Calculated properties

SiH₂Cl₂ adsorbate on 4H-SiC(0001) with a complete Si–H termination layer (adsorbed as the whole molecule, 1.02 per square nanometre) was studied in r2SCAN+rVV10, where its shortest nonbonded distance from adsorbate Cl to surface H equals 3.19 Å, its largest change in Si-Cl bond length on adsorption equals 0.002 Å and its largest change in Si-H bond length on adsorption equals 0.000 Å.